First-principles data

Crystal; System; Method; Remark; Smallest bond length d(C–O) [Å]; max. C-O bond distance [Å]; Vertical distance above the highest heavy atom of the adsorbate-free surface [Å]
amorphous HfO2 with 6.7 F per nm²; C atom (bonded to 2 O) of intact adsorbed CO2, coverage 0.84 per nm²; r²SCAN+rVV10; "one small patch, and a learned potential made the glass; the surface is metastable, as it has a lower form; a bond of the surface opens"; 1.15; 1.17; 0.1